r2SCAN run on ordered Ge0.5Si0.5 (P-6m2) finished: Eg (r2SCAN, no SOC) = 0.56 eV [experimental value: Ge0.5Si0.5 (alloy, amorphous): optical gap 1.43 eV (film, hydrogenated a-Si,Ge:H, about 50 at.% Ge, magnetron sputtered, Tauc plot)]
r2SCAN run on Al5Rh3 (Cmmm) finished: CIELAB lightness L* = 73, CIELAB a* (+ red, − green) = 1, b* = 1, C* (CIELAB color) = 1
r2SCAN+rVV10 run on C7H5BrN2S (P-1) finished: 3p orbital population per S atom (occupied states) = 3.6, S 3p-band center vs. VBM (occupied states) = -3.44 eV, 4p orbital population per Br atom (occupied states) = 5.0, Br 4p-band center vs. VBM (occupied states) = -2.54 eV
r2SCAN run on Zn2Mg15La2 (R-3m) finished: product of resistivity and electron mean free path along the least favourable axis = 28.5 ×10⁻¹⁶ Ω m²
r2SCAN run on C8H8ClNO6 (P-1) finished: Eg (r2SCAN, no SOC) = 2.78 eV
r2SCAN run on Rh3Ni3Mo (P63/m) finished: μ0M = 0.33 T, electron spin polarisation at εF = -43 %
r2SCAN run on Zr4TaFe5 (P4/mmm) finished: mean Bader basin volume V_Bader of Zr = 14.2 Å^3, mean Bader basin volume V_Bader of Ta = 15.4 Å^3, mean Bader basin volume V_Bader of Fe = 17.0 Å^3
r2SCAN run on LiRu2P4O14 (P-1) finished: Bader partial charge averaged over Li sites = 0.94 e, Bader partial charge averaged over Ru sites = 1.89 e, Bader partial charge averaged over P sites = 3.88 e, Bader partial charge averaged over O sites = -1.45 e
r2SCAN run on Au2PtSr3 (Cmmm) finished: absorption cross section per unit volume of a small sphere in water from 400 to 700 nm = 25 μm²/μm³, absorption cross section per unit volume of a small sphere in water from 700 to 1350 nm = 15 μm²/μm³
r2SCAN run on Co2Y2SiC (Immm) finished: product of resistivity and electron mean free path along the least favourable axis = 106 ×10⁻¹⁶ Ω m²
HSE06 run on SrLuCuSe2S (Cmcm) finished: calculated min. direct gap = 2.34 eV, bandgap calculated with spin–orbit coupling (SOC) = 1.94 eV
r2SCAN + spin-orbit coupling run on Li2BaNb2O7 (C2/m) finished: spin-orbit-induced spin splitting in the valence band = 0.00 meV, valence-band spin-splitting strength αv = 0.00 eV Å, spin-splitting energy ΔE (CB) = 0.00 meV, conduction-band spin-splitting coefficient α = 0.00 eV Å